Computed values

* MnAu₅In in P4/mmm, Sn_In, 1 in 4: r²SCAN+rVV10 mean density of states in a window of roughly ±0.4 eV centred on EF 0.368 states/eV per atom, spin polarization ratio near the Fermi energy -16.93 %, M_tot per cell 18.39 Bohr magnetons, highest spin moment of any atom 4.466 Bohr magnetons
* Ca₅Ge₃H in I4/mcm, V_H⁰, 36-atom cell, from the pure elements: SOGGA11 (remark: doubtful: it includes the strain energy of another functional's geometry) energy of formation 0.21 eV
* Pd₂Au₃Cu in C2/m, Cd_Pd (site 1 of 3), 1 in 12: HSE06 hybrid DFT mean density of states in a window of roughly ±0.4 eV centred on EF 0.254 states/eV per atom
* RhPd₃ in Pm3̄m, Rh_Pd⁰, 32-atom cell, Rh-rich: r²SCAN+SOC energy of formation 0.21 eV
* ZrPd2Ag in P4/mmm, neutral Zr-on-Pd antisite, 32-atom cell, from the pure elements: DFT (PBEsol) energy of formation 2.03 eV
* Ag₂GeS₃ in Cc: PBEsol+D3(BJ) (remark: doubtful: it includes the strain energy of another functional's geometry) ΔEf -0.25 eV/atom; vs measured: Ag2GeS3 (Cmc21): formation enthalpy -198 kJ/mol (298 K, EMF)
* Cs₂MoOF₅ in I4mm, (100)-oriented surface, 9.7 Å film: HSE06 hybrid DFT surface energy 0.11 J/m^2
* Ba₃Au₄Al₄ in I4̄2m, Auᵢ⁰, 33-atom cell: HSE06 hybrid DFT mean density of states in a window of roughly ±0.4 eV centred on EF 0.455 states/eV per atom
* FePt₄Pd in P4/mmm, (110)-oriented surface, 3.9 Å film: MACE-MPA-0 (machine-learned potential) surface energy 1.94 J/m^2
* NbCoNiAl in F4̄3m, (110)-oriented surface, 4.2 Å film: DFT (PBEsol) mean density of states in a window of roughly ±0.2 eV centred on EF 1.125 states/eV per atom, spin polarization ratio near the Fermi energy -3.00 %, highest spin moment of any atom 0.145 Bohr magnetons
* Mn₃PtNi₄ in Cmmm, Zn_Pt, 1 in 4: DFT (PBEsol) mean density of states in a window of roughly ±0.4 eV centred on EF 0.912 states/eV per atom, spin polarization ratio near the Fermi energy 28.93 %, M_tot per cell 49.94 Bohr magnetons, highest spin moment of any atom 3.386 Bohr magnetons
* RbCrF₆ in R3̄, (112̄0)-oriented surface, 11.3 Å film: DFT (PBEsol) calculated E_gap 0.00 eV